Calculated properties

[r2SCAN+rVV10] silver astatide (F-43m, No. 216): bulk modulus = 30 GPa
[r2SCAN+U] V3(BO3)2 (Pnnm): bulk modulus = 148 GPa
[r2SCAN meta-GGA] LiFeAl3As4 (R3m): bulk modulus = 69 GPa
[r2SCAN meta-GGA] ZnScGaZrN4 (Pc, No. 7): bulk modulus = 154 GPa